DFT results

Formula & Space group & Case & Method & Remark & Result \\
\hline
Pd_W point defect in suspended monolayer 2H-WSe2 & - & - & HSE06 hybrid DFT & such values missed their lab check & double acceptor level (1−/2−) above Ev 2.29 eV; double acceptor level (1−/2−) below Ec -0.21 eV; Fermi-level position of the -1/-2 charge-state transition, with the vacuum level as zero -3.19 eV \\
Cu substituting for Al at the coincidence interface of RuAl(110) with Ti-terminated TiN(111) & - & substituting for Al 1.5 Å from the interface plane, one solute atom per 1.64 nm², matched at 13:21 surface cells, rotated by 11.3°, TiN strained by 1.7% and -1.2% & r2SCAN meta-GGA & not checked against measurements; an idealized interface, with no sites tried inside the TiN & energy change on moving the solute from a substitutional site in bulk RuAl to the segregation site -0.41 eV \\
amorphous SiO2 with 4.1 OH per nm² & - & reaction O-H* + Si2H6 → O-SiH2(SiH3)* + H2, 1.45 nm² cell, gas at 10 Pa & transition-state theory on rev-vdW-DF2//r²SCAN+rVV10 & this method missed its lab check on sticking probabilities; one patch of a glass that a learned potential made; the slab has a lower form & log10 of the site-normalised net rate (s⁻¹) at 150 °C, parallel reactions not considered -11.8; log10 of the site-normalised net rate (s⁻¹) at 250 °C, parallel reactions not considered -9.7; log10 of the site-normalised net rate (s⁻¹) at 350 °C, parallel reactions not considered -8.2; log10 of the site-normalised net rate (s⁻¹) at 450 °C, parallel reactions not considered -7.1 \\
Ga/Y co-substituted wurtzite AlN with cation-site fractions of 8.33% Ga and 8.33% Y & - & no applied stress, one SQS realization with cell contents Al40Ga4Y4N48, uniformly poled (one domain) & HSE06 hybrid DFT & not checked against measurements & e33 piezoelectric coefficient 1.59 C/m²; e31 piezoelectric coefficient -0.61 C/m²; e15 piezoelectric coefficient -0.37 C/m²; clamped-film piezoelectric coefficient e31,f -1.15 C/m² \\
atomic O adsorbed on Ru(0001) precovered with 2.9 tmm per nm² & - & 1.02 nm² cell, tmm: trimethylenemethane & optB88-vdW//rev-vdW-DF2 & the same calculation in rev-vdW-DF2 missed its lab check on clean surfaces & ΔE_form (ref. H2O(g) and H2(g)) -0.50 eV; adsorption energy difference from the bare surface (positive if weaker) 0.18 eV \\
clean Mo(110) & - & RuO4 adsorbed, 1.12 nm² periodic slab model & rev-vdW-DF2//r²SCAN+rVV10 & this method missed its lab check on desorption & molecular adsorption energy (negative if bound) -8.10 eV \\
clean Cu(111) & - & reaction C4H10N* + H2 → BuNH2 + H* at a full inhibitor layer of butylamine (bound by BuNH2 → C4H10N* + ½ H2; 6.1 per nm²), 1.48 nm² periodic slab model & optB88-vdW//r²SCAN+rVV10 & r2SCAN+rVV10 missed its lab check on layers' densities and losses & energy of the adsorbed products relative to the separated reactants -0.56 eV; reaction energy from the separated reactants to the separated products 0.51 eV; reaction energy from the separated reactants to the separated products, with the surface annealed 0.43 eV; product desorption energy 1.06 eV \\
amorphous indium aluminum zinc oxide with In:Al:Zn = 3:1:2 & - & - & DD-PBE0 & a learned potential made the glass; not checked against measurements & ε∞ 3.65 \\
heterostructure of GaSe-type monolayer AlS on polar monolayer α-In2Se3 & - & 2×2 on √3×√3 cells, rotated by 30°, the polar layer strained to fit, as the polar layer's dipole switches from away from GaSe-type AlS to toward it & rev-vdW-DF2 & not checked against measurements & energy change per unit area 0.58 meV/Å²; shift of the electrostatic potential in the vacuum above relative to that in the vacuum below 2.187 V; change in the conduction band offset (GaSe-type AlS's edge minus the polar layer's) -1.037 eV; change in the mean electrostatic potential at GaSe-type AlS's atoms relative to the polar layer's 1.060 V \\
oxidation of the Si-Si linkage in SiH2(SiH3)-SiH3 (a molecular model of silicon) in aqueous media with Cl2 as the oxidant & - & one-step oxidation pathway at c_etchant = 1 M, model with 3 additional explicit H₂O & PBE0-D3(BJ)/SMD//B3LYP-D4 & this method missed its lab check; the change with temperature is unreliable & log₁₀(k_TST/s⁻¹) per bond (80 °C, [etchant] = 1 M) -1.2 \\
amorphous InGaZnO4 of low density (4.75 g/cm³) & - & Ga atom (bonded to 4 O; 2.44 Å from the defect) at an O vacancy holding two H (charge +2; as one H on metal and a hydroxyl; the missing O was bonded to 2 In and 1 Ga; nearest metals Ga at 1.7 Å, In at 2.0 Å, In at 2.4 Å, Ga at 3.3 Å and Zn at 3.8 Å) & r2SCAN meta-GGA & such values missed their lab check; a learned potential made the glass & C_Q(⁷¹Ga) 21.2 MHz; asymmetry ηQ of the quadrupole coupling tensor 0.52 \\
the aqueous cleavage of the Nb-N bond of NbO(OH)2-NHNbO(OH)2 (a cluster model of the oxidised surface of a nitride of Nb) by H3PO4 & - & 3 further explicit waters, etchant at 1 mol/L, a path on which the metal first binds the new group & r²SCAN-D4/SMD//B3LYP-D4 & this method missed its lab check; another path, with a much lower barrier, may be taken instead; the metal has fewer neighbors than in many solids, so may react far more easily than its film; the metal may hold too few waters; ωB97M-V's barriers on metals are below measured ones; forms with a further bridge, which can be much lower, were left out & largest free energy barrier at 25 °C measured from the reactants or any preceding minimum 22.6 kJ mol⁻¹; log₁₀(k_TST/s⁻¹) per bond (25 °C, [etchant] = 1 M) 8.8 \\
a-InGaZnO (In:Ga:Zn = 1:4:1) & - & Ga atom (neighbours O at 1.93, 1.96, 1.98 and 2.04 Å; nearest metal Ga at 2.81 Å; 1.82 Å from the defect) with the most spin in its sphere at an O vacancy (charge +1; the missing O was bonded to 1 In, 2 Ga and 1 Zn; nearest metals Ga at 1.8 Å, In at 2.3 Å, Zn at 2.7 Å, Ga at 2.8 Å and Zn at 3.2 Å) & r2SCAN meta-GGA & not checked against measurements; a learned potential made the glass; this method's Ga and In couplings were 30 to 70% too small in two measured radicals; the isotropic part lacks core polarization; this form is never the stable one in HSE06 & Ga-69 isotropic HFCC 1806 MHz; smallest-magnitude principal value of the ⁶⁹Ga hyperfine tensor 1746 MHz; intermediate-magnitude principal component of the gallium-69 hyperfine interaction 1749 MHz; largest-magnitude ⁶⁹Ga A-tensor principal component 1922 MHz \\
w-aluminium nitride & - & pair made of C at the N position and O at the N position, lowest formation energy configuration for each q & r2SCAN meta-GGA & the pair may not be bound; not checked against measurements & relaxation volume for q = +2, EF at the VBM 4.3 Å3; ΔV_rel (q = +2, EF = EC) 17.8 Å3; sensitivity of the defect formation energy to biaxial tensile strain in the (001) plane, charge state +2, electron chemical potential at the VBM 71 meV/%; strain derivative of the defect formation energy for uniaxial stress along [100] (tensile strain positive), charge state +2, EF at the VBM, minimum over defect orientations 0 meV/%; formation energy change per unit tensile strain under [100] uniaxial stress, highest value over orientations, q = +2, EF at the valence band maximum 62 meV/% \\
gas-phase reaction Al(CF3)Cl2 → Al(CF3)Cl + Cl & - & - & ωB97M(2)//PBE0-D3(BJ) & not checked against measurements & enthalpy of bond dissociation at 298 K 484.4 kJ mol⁻¹ \\
reaction AlH2(Cp)* → AlH(Cp)* + H* on Al-terminated γ-TiAl(110) & - & - & r²SCAN+rVV10//rev-vdW-DF2 & the same calculation in rev-vdW-DF2 missed its lab check; a bond is so stretched that an adsorbate may be little more than its pieces; the saddle has no imaginary mode on a rigid slab; the path may not begin at the reactant's pose; the slab's lower magnetic state isn't used & transition-state energy relative to the adsorbed reactant 0.24 eV \\
In–O cleavage of [In(OH)3-OSi(OH)3]⁻(aq) by OH⁻(aq) (In silicate cluster model) & - & with 3 extra water molecules treated explicitly, 1 mol L⁻¹ etchant, via hydrolysis & B3LYP-D4/C-PCM & this method missed its lab check; continuum solvation is poor at so high a charge; the metal has fewer neighbors than in many solids, so may react far more easily than its film; the metal may hold too few waters; ωB97M-V's barriers on metals are below measured ones; forms with a further bridge, which can be much lower, were left out & ΔG at 25 °C from the lower to the upper of the two points defining the ωB97M-V barrier 29.7 kJ mol⁻¹ \\
Mg/Sn co-substituted wurtzite AlN with cation-site fractions of 4.17% Mg and 4.17% Sn & - & no applied stress, one SQS realization with cell contents Al44Mg2Sn2N48, uniformly poled (one domain) & DFT-LDA & not checked against measurements & e33 piezoelectric coefficient 1.66 C/m²; e31 piezoelectric coefficient -0.67 C/m²; e15 piezoelectric coefficient -0.38 C/m²; clamped-film piezoelectric coefficient e31,f -1.20 C/m² \\
Si dangling bond (backed by two Ge and one O) with added SH near the interface of HfO2/SiO2 on Si0.75Ge0.25(001) strained to Si & - & 0.4-Å depth in Si0.75Ge0.25 relative to interface 4, where the lower (001) face of Si0.75Ge0.25 meets SiO2 & HISS & one site in one model; the site was built around H, so may be tight; a lower structure may be missing; not checked against measurements & dissociation energy into the defect plus a free SH radical (positive if bound), charge 0 conserved 3.52 eV; binding energy (positive if bound) relative to a free SH radical (Fermi level at the VBM of Si0.75Ge0.25) 3.45 eV; binding energy (positive if bound) relative to a free SH radical (Fermi level at mid-gap of Si0.75Ge0.25) 3.52 eV; binding energy (positive if bound) relative to a free SH radical (Fermi level at the CBM of Si0.75Ge0.25) 3.38 eV \\
bare α-Al2O3(0001) & - & surface Al atom (bonded to 3 O, and to Cl of the adsorbate; 0.6 Å above the adsorbate-free surface's top heavy atom) beside reacted HCl (split into Cl (on Al) and H (on O)), coverage 0.73 per nm² & r²SCAN on r²SCAN+rVV10 geometries & other products may be lower & ground-state QTAIM charge of Al 2.47 e; q_Bader(Al) with the core hole (hole charge included) 2.88 e \\
LaCl3(10-10) & - & reaction La* + Cl* + Hhfac(g) → La(hfac)* + HCl(g) at a top La atom (originally bonded to 8 Cl), 1.96 nm² cell & rev-vdW-DF2//r²SCAN+rVV10 & not checked against measurements & ligand uptake energy (negative = exothermic) -0.13 eV \\
the gas-phase reaction Al(CH2CHCH2)(N(CH3)2)2 → Al(CH2CHCH)(N(CH3)2) + HN(CH3)2 & - & - & transition-state theory on ωB97M(2)//PBE0-D3(BJ) with Lindemann falloff & the same calculation in ωB97M-V missed its lab check on main-group rates; the saddle lies below the separated products & log10 k(T, p) in s⁻¹ for T = 300 °C, p = 100 Pa, bath gas N2 -1.9 \\
Lu2Ir3Si5 & Ibam & r2SCAN structure, axes c < a < b & r2SCAN meta-GGA & - & vF (Fermi-surface average) 4.03 ×10⁵ m/s \\
beta-gallia & - & F at the O position, 1 × 10²⁰ defects per cm³ in charge state +1, on the three-coordinate oxygen site next to two octahedrally coordinated gallium atoms, excluding scattering by free carriers & HSE06 (partly with r²SCAN force constants) + T-matrix and Boltzmann transport & the same calculation in r2SCAN missed its lab check on dopants that give free carriers; the defect's scattering is probably a little low & average phonon-defect scattering rate at 1.5 THz 0.57 ns⁻¹; average phonon-defect scattering rate at 2 THz 2.6 ns⁻¹; average phonon-defect scattering rate at 3 THz 17 ns⁻¹; average phonon-defect scattering rate at 4 THz 34 ns⁻¹; average phonon-defect scattering rate at 6 THz 47 ns⁻¹ \\